Task: estimate the r²SCAN+rVV10//rev-vdW-DF2 result for the reaction Ni(CH2CHCH2)(Cp)* → Ni(Cp)* + CH2CHCH2* on Si-terminated NiSi2(111) precovered with 5.2 CH3 per nm² (1.15 nm² surface supercell) (remark: the same calculation in rev-vdW-DF2 missed its lab check on clean surfaces' barriers; DFT didn't follow the whole path).
Answer: transition-state energy relative to the adsorbed reactant 0.74 eV, E<sub>TS</sub> − E(gas-phase reactant) -0.18 eV and E<sub>TS</sub>(covered) − E<sub>TS</sub>(clean), both relative to the gas phase 1.33 eV

Task: estimate the r²SCAN on HSE06 geometries result for Al on Zr's site next to C on O's site in monoclinic ZrO2 (space group P21/c) (charge 0, spin 1/2, on the O site with 3 Zr at a mean 2.09 Å, about C1 symmetry) (remark: this charge is never the stable one).
Answer: total aluminum spin population 0.00 electrons, total carbon spin population 0.72 electrons, total oxygen spin population 0.22 electrons and total zirconium spin population 0.06 electrons

Task: estimate the DFT (r2SCAN) result for a Ga atom (bonded to 4 O; 3.04 Å from the defect) at interstitial H (charge -1; as H on metal; nearest metals In at 1.8 Å, Ga at 2.5 Å, Ga at 2.8 Å, Ga at 2.9 Å and Ga at 3.0 Å) in amorphous indium-gallium oxide (2:1 In:Ga) (remark: such values missed their lab check; a learned potential made the glass; usually not the lowest form at this charge; includes a lasting rearrangement of the glass).
Answer: ⁷¹Ga quadrupolar coupling constant C_Q 22.5 MHz and asymmetry parameter of the nuclear quadrupole interaction 0.81

Q: What does TASK on r²SCAN geometries give for GaAlAs2 (P-4m2) with Be on 3.12% of the Ga sites (3.4×10²⁰ cm⁻³) (ordered alloy, periodic array of neutral dopants, at the undoped r2SCAN lattice, no spin-orbit coupling) (remark: not checked against measurements)?
A: The Fermi level position below the VBM in a rigid-band model of the undoped host with the same number of holes is 0.126 eV and the density of states at E<sub>F</sub> with the host bands unperturbed and E<sub>F</sub> shifted to give the same hole concentration is 4.5e+21 per eV per cm³.

Task: estimate the HSE06 on r²SCAN geometries result for a Zn atom (neighbours O at 1.92, 2.02 and 2.14 Å; H at 1.60 Å; nearest metal Zn at 2.99 Å; 1.6 Å from the defect) at an O vacancy holding one H (charge 0; as H on metal; the missing O was bonded to 1 Ga and 2 Zn; nearest metals Zn at 1.7 Å, Ga at 1.8 Å, Zn at 2.1 Å, Zn at 3.1 Å and Zn at 3.2 Å) in amorphous In-Ga-Zn oxide (In:Ga:Zn = 1:1:4) (remark: not checked against measurements; a learned potential made the glass; it may ionize in a larger cell; the isotropic part lacks core polarization; this form is never the stable one in HSE06).
Answer: ⁶⁷Zn isotropic hyperfine parameter A<sub>iso</sub> 41.1 MHz, principal ⁶⁷Zn hyperfine coupling constant of smallest magnitude 37.3 MHz, intermediate-magnitude principal value of the ⁶⁷Zn hyperfine tensor 38.7 MHz and ⁶⁷Zn hyperfine coupling A<sub>zz</sub> (largest-magnitude principal value) 47.3 MHz

Task: estimate the DFT (r2SCAN) result for cleavage fracture on (110) planes in scandium nitride (space group Fm-3m) (cleaved between atomic layers 1.59 Å apart, each surface terminated by both Sc and N).
Answer: bonds cut per unit area of the cleavage plane 28.0 per nm² and elastic stiffness C′_33 (x′_3 along the plane normal) 444 GPa

Q: What does r²SCAN ΔSCF on r²SCAN+rVV10 geometries give for a surface Cu atom (bonded to 2 O; 0.9 Å below the adsorbate-free surface's top heavy atom; one of 2 alike) beside reacted trisilylamine (split into H8NSi3 (on Cu and O) and H (on Cu)) on bare Cu<sub>2</sub>O (111) substrate (0.81 nm⁻² coverage) (remark: its lab check passed, but had no case like this; another termination may be more stable; the surface is metastable, as it has a lower form; other products may be lower; less sure for a transition metal in a compound)?
A: The Cu 2p3/2 binding energy shift relative to the substrate peak is 0.22 eV, the initial-state component of the Cu 2p3/2 binding energy shift with respect to the substrate line is -0.26 eV and the final-state contribution to the Cu 2p3/2 core-level shift relative to the substrate peak is 0.48 eV.

Q: What does harmonic transition-state theory on optB88-vdW//rev-vdW-DF2 give for the reaction SiH3CH3* → CH3* + SiH3* on Co/Si-terminated CoSi(100) precovered with 1.9 (EtCp) per nm² (1.56 nm² surface supercell) (remark: the same calculation in rev-vdW-DF2 missed its lab check on clean surfaces' barriers; it may split as it lands)?
A: The log10 of the forward rate constant in s⁻¹ at 200 °C is 1.6, the log10 of the forward rate constant in s⁻¹ at 300 °C is 3.4 and the log10 of the forward rate constant in s⁻¹ at 400 °C is 4.6.

Q: What does RPBE + transition-state theory with a kT/h prefactor give for a threefold-coordinated Si atom with one dangling bond and three Si neighbours, near the interface between Al<sub>2</sub>O<sub>3</sub> and Si(001) (0.5 Å into the Si from interface 2, the lower (001) face of Si against Al2O3, total charge 0, reaction: Si-F + H2O → Si-OH + HF) (remark: one path at one site in one model; not checked against measurements)?
A: The decadic logarithm of the forward rate constant in 1/s, corrected for zero-point energy, at 125 °C is -0.3, the decadic logarithm of the forward rate constant in 1/s, corrected for zero-point energy, at 400 °C is 5.3, the decadic logarithm of the ZPVE-corrected rate constant of the reverse reaction in s⁻¹ at 125 °C is 2.5 and the decadic logarithm of the ZPVE-corrected rate constant of the reverse reaction in s⁻¹ at 400 °C is 7.0.

Q: What does r²SCAN+rVV10 on r²SCAN geometries give for the recoil ejection of F from the surface of F-modified MgO(100) (O → 2 F, 2.8 per nm²), initially bare (F recoil perpendicular to and away from the surface, site 2.01 Å below the outermost atom, 4 F–Mg surface bonds, cell area 1.41 nm², 0 K) (remark: not checked against measurements)?
A: The energy to remove a neutral F atom to infinity without relaxation is 7.82 eV.

Q: What does harmonic transition-state theory on rev-vdW-DF2 give for dissociation of adsorbed Ir(acac)(CO)<sub>2</sub> into Ir(CO)<sub>2</sub>* and acac* on iridium(211) bearing a NH precoverage of 7.7 nm⁻² (1.82 nm² cell, acac: acetylacetonate) (remark: this method missed its lab check on clean surfaces' barriers; may be too fast, as any rise to the separated fragments isn't counted)?
A: The log10 of the reactive sticking coefficient at 300 °C, neglecting site blocking by the layer is 0.0.

Task: estimate the BEEF-vdW on rev-vdW-DF2 geometries result for an ordered monolayer of the aminosilane C10H17NSi (O-H* + R-SiMe2(NMe2) → O-SiMe2R* + HNMe2, R = phenyl) on (0001) face of 4H-SiC fully covered with OH, one on each surface Si atom (remark: not checked against measurements; on the hexagonally stacked one of this polytype's two terraces; a small difference, which magnifies errors).
Answer: reaction energy per additional molecule as coverage goes from 2.44 to 3.05 nm⁻² (negative if favourable) 1.0 eV

Task: estimate the DD-PBE0 on HSE06 geometries result for a pair made of a silicon substitutional on hafnium and a lanthanum substitutional on hafnium (SiHf–LaHf) in hafnium oxide (space group Pca2<sub>1</sub>) (0 charge state, S = 1/2, symmetry close to C1) (remark: a lower, rearranged state exists; the electron may be partly the host's own).
Answer: total hafnium spin population -0.02 electrons, total lanthanum spin population 0.01 electrons, total oxygen spin population 1.01 electrons and total silicon spin population 0.00 electrons

Task: estimate the DFT (LDA) result for perovskite BaZrO3 with 1 Zr vacancy and 2 O vacancies in 8 formula units (lowest arrangement found, stress-free, space group Pm, pseudocubic axes a ≤ b ≤ c, single domain at 0 K and fixed strain) (remark: the same calculation in r2SCAN+rVV10 missed its lab check; the cell is polar, so this may be a frozen ferroelectric's response).
Answer: isotropic average of the static dielectric tensor 47.6, static dielectric constant ε<sub>0</sub> in the a direction 54.8, static permittivity in the b direction 54.1 and static dielectric constant along c 34.0

Q: What does PBEsol on HSE06 geometries give for a pair made of an oxygen self-interstitial and a gallium substitutional on aluminum (O<sub>i</sub>–Ga<sub>Al</sub>) in alpha-alumina (space group R-3c) (charge -1, spin 1/2, about C1 symmetry, nucleus: Al with 7 O at 1.86 to 2.15 Å, 1.98 Å from the atom with the most spin, mean of 2 alike) (remark: this charge is never the stable one; the isotropic part lacks core polarization)?
A: The ²⁷Al isotropic hyperfine coupling constant is -22.0 MHz and the ²⁷Al dipolar hyperfine coupling b (A<sub>∥</sub> = a<sub>iso</sub> + 2b) is 0.78 MHz.

Task: estimate the harmonic transition-state theory on RPBE//rev-vdW-DF2 result for Al–Cl bond cleavage in surface-bound Al(N(CH<sub>3</sub>)<sub>2</sub>)3Cl, giving adsorbed Al(N(CH<sub>3</sub>)<sub>2</sub>)3 and adsorbed Cl, on Al/Cu-terminated η2-CuAl(001) (lattice axes b < c < a).
Answer: log10 of the forward rate constant in s⁻¹ at 200 °C 5.8, log10 of the forward rate constant in s⁻¹ at 300 °C 7.3, log10 of the forward rate constant in s⁻¹ at 400 °C 8.3 and log10 of the site-normalized backward rate constant in s⁻¹ at unit coverages, 300 °C 2.0

Q: What does DD-PBE0 on HSE06 geometries give for Mn on Ga's site in beta-Ga2O3 (space group C2/m) (charge -1, spin 5/2, on the Ga site with 6 O at a mean 2.00 Å, about Cs symmetry, nucleus: O with 2 Ga at 1.80 Å and 1 Mn at 2.06 Å, 2.06 Å from the atom with the most spin)?
A: The ¹⁷O A<sub>iso</sub> is -10.5 MHz, the ¹⁷O anisotropic hfi parameter (A∥ − a)/2 is -0.86 MHz, the ¹⁷O quadrupolar coupling constant C<sub>Q</sub> is 5.73 MHz and the spin-up minus spin-down electron count in the atom's Voronoi cell is 0.056 electrons.

Q: What does scalar-relativistic r²SCAN give for a two-atom system of uncharged Ta and Hg in free space (unrestricted formalism, lowest electronic state obtained)?
A: The net number of unpaired spins at a separation of 0.45 Å is 1, the net number of unpaired spins at a separation of 0.5 Å is 3, the net number of unpaired spins at a separation of 0.6 Å is 3, the net number of unpaired spins at a separation of 0.7 Å is 3, the net number of unpaired spins at a separation of 0.8 Å is 5 and the net number of unpaired spins at a separation of 0.9 Å is 5.

Task: estimate the r²SCAN with half a core hole result for an O atom (neighbours Zn at 2.02 Å (which has 5 O), Zn at 2.05 Å (5 O), In at 2.20 Å (6 O), In at 2.26 Å (5 O)) in amorphous In-Zn oxide (In:Zn = 1:5) (defect-free, quenched sample 2, 1 eV broadening, energy scale calibrated to ZnO's measured peak) (remark: such values missed their lab check; a learned potential made the glass).
Answer: O K-edge absorption threshold (taken at a cross-section of 0.25 Mb) 531.11 eV, centroid energy of the O K-edge absorption spectrum between 528 and 548 eV 538.51 eV, photon energy of the 1st of 2 absorption maxima at the oxygen K edge 534.2 eV and O K-edge NEXAFS peak energy (2nd peak out of 2) 539.2 eV

Q: What does DD-r²SCAN give for hydrogen in an interstitial position (H<sub>i</sub>) in zincblende zinc telluride (μ<sub>tot</sub>(q = 0) = 1 μB, μ<sub>tot</sub>(q = -1) = 0 μB) (remark: one charge is never the lowest (negative U); such values missed their lab check)?
A: The ΔE<sub>rel</sub> at q = -1, initial geometry q = 0 is 1.75 eV.

Q: What does DFT-PBEsol give for single-layer NbOI<sub>2</sub>-type NbOClBr in which Cl and Br occupy alternate bridge sites and each short metal pair straddles a bridging Cl (in a form with the metals paired across the other halogen, from a polar start, on its own relaxed lattice) (remark: not checked against measurements)?
A: The relative energy vs. the polar state is 34.22 meV per 8-atom cell.

Task: estimate the DFT-PBEsol result for the band of the antisymmetric deformation of CH3 bonded to Si (mixed with the antisymmetric deformation of CH3 bonded to N; umbrella of CH3 bonded to N; 7 modes per cell) at the reacting site after the step SiMe3(NMe2) → SiMe3* + NMe2* on bare Cu(100) (1.0 nm² cell) (remark: not checked against measurements; the product may have lower forms).
Answer: IR intensity per cell from the dynamic dipole normal to the surface 1.5 km/mol

Q: What does DFT (LDA) give for Pca2₁ Hf<sub>0.5</sub>Zr<sub>0.5</sub>O<sub>2</sub> with Ca on 3.12% and W on 3.12% of the cation sites (fully relaxed, one Hf<sub>15</sub>Zr<sub>15</sub>CaWO<sub>64</sub> SQS, uniform shift-across (SA) switching path through Pbcm, O passing through the cation planes) (remark: not checked against measurements)?
A: The polarization switching barrier is 144.4 meV per formula unit, the total energy change on polarization reversal with the dopant configuration frozen is 1.0 meV per formula unit and the P<sub>s</sub> along c (ΔP/2) is 67.1 μC cm⁻².

Task: estimate the DFT-PBEsol result for Th diffusion along the coincidence interface of Ir(111) with N-terminated WC-type TaN(0001) (matched at 16:13 surface cells, rotated by 13.9°, TaN strained by 2.7% and 2.7%) (remark: the same calculation in r2SCAN missed its lab check; an idealized interface).
Answer: energy difference between substitutional Th and the most stable state of Th there 0.39 eV, energy of the Th–vacancy pair on the Ir lattice sites above the Th ground-state configuration there 0.00 eV and energy penalty for Th as an interstitial or interstitialcy relative to its most stable state there 0.65 eV